r²SCAN run on diamond-cubic germanium (space group Fd-3m), pair made of tin on a lattice site and a fluorine interstitial, expt. lattice, Q = -1 (remark: such values missed their lab check; one k-point can split like atoms by about 0.3 eV) finished: initial-state Ge 2p binding-energy shift from the perfect crystal (mean over 3 atoms 2.5 Å from the defect's centre) = -0.50 eV, initial-state Ge 2p binding-energy shift from the perfect crystal (mean over 3 atoms 3.1 Å from the defect's centre) = -0.28 eV, initial-state Ge 2p binding-energy shift from the perfect crystal (mean over 3 atoms 3.7 Å from the defect's centre) = -0.27 eV, initial-state Ge 2p binding-energy shift from the perfect crystal (one atom 3.8 Å from the defect's centre) = -0.47 eV, initial-state Ge 2p binding-energy shift from the perfect crystal (mean over 4 atoms 4.2 Å from the defect's centre) = -0.21 eV, initial-state Ge 2p binding-energy shift from the perfect crystal (mean over 3 atoms 5.4 Å from the defect's centre) = -0.34 eV